Calculated properties

CsSrF3 (space group P4/mbm), neutral F vacancy (4-fold site), 40-atom cell, from the pure elements; r2SCAN+D3(BJ) (remark: doubtful: it includes the strain energy of another functional's geometry); energy of formation: 6.62 eV
monoclinic ZnBa2NAs (space group P21/m, No. 11); DFT (PBEsol) (remark: without LO-TO splitting); ω_max(Γ): 541 cm^-1
ecandrewsite (TiZnO3), Ni_Zn defect, 1 in 8; DFT (PBEsol); net spin magnetic moment per cell: 2 μB; maximum local spin moment: 1.520 μB
orthorhombic francium nickel telluride Fr2Ni3Te4 (space group Fmmm, No. 69), (110) surface, 11.4 Å film; BEEF-vdW; work function Φ: 3.40 eV
trigonal Nb-Mo-Fe compound NbMo3Fe8 (space group P3m1, No. 156), Mn_Fe defect (site 4 of 4), 1 in 24; MACE-MPA-0 (machine-learned potential); ΔE_sub: -0.09 eV
orthorhombic barium copper hafnium selenide BaCu2HfSe4 (space group I222, No. 23), (001) surface, 4.2 Å film; r2SCAN+SOC (remark: doubtful: it includes the strain energy of another functional's geometry); surface energy γ: 0.25 J m⁻²
rhombohedral copper indium telluride CuInTe2 (space group R3m, No. 160), Cu_In (q = 0) defect, 28-atom cell; MVS; N(E) within ~0.4 eV of E_F: 0.270 states/eV per atom
rhombohedral palladium telluride PdTe (space group R3m, No. 160), (11-20) surface, 11.0 Å film; DFT (PBEsol); N(E) within ~0.2 eV of E_F: 0.436 states/eV per atom
trigonal Bi3SbSi6S18 (space group P3, No. 143); DFT (PBEsol); m_e*: 0.76 m_0
tetragonal silver gallium telluride AgGaTe2 (space group I-42d, No. 122), Ti_Ag defect, 1 in 8; DFT (PBEsol); ΔE_sub: 0.80 eV
MgLa2Sn9 (space group P4/mmm); HSE12s; N(E) within ~0.4 eV of E_F: 0.429 states/eV per atom
rhombohedral Sr-Ir-Zn compound Sr2IrZn (space group R3m, No. 160); DFT (PBEsol); c13: 8.98 GPa; c33: 23.97 GPa; c44: 4.44 GPa; VRH Poisson's ratio: 0.321
monoclinic LuH2O2Cl (space group P21/m, No. 11), (010) surface, 3.5 Å film; optB88-vdW; IP: 6.65 eV
tetragonal Co-Cu-Ga compound Co5CuGa4 (space group P4/mmm, No. 123), (110) surface, 8.0 Å film; DFT (r2SCAN); surface energy γ: 1.55 J m⁻²
Co5NiCu (space group R3m), (11-20) surface, 3.7 Å film; EAM (force field); surface energy γ: 2.20 J m⁻²
ZrCuGa (space group F-43m); PET-OMAD-S (machine-learned potential) (remark: without LO-TO splitting); ω_max(Γ): 236 cm^-1